Computed values

AuPd2InSn2(10-10) [P-3m1, no. 164] (15.9 Å film) was studied in optB88-vdW (remark: doubtful: it includes the strain energy of another functional's geometry), where its E_surf equals 0.4 J m⁻².
Ni2Zn2Ge(10-10) [P-3m1, no. 164] (3.4 Å film) was studied in HSE06 hybrid DFT (remark: doubtful: it includes the strain energy of another functional's geometry), where its E_surf equals 1.6 J m⁻².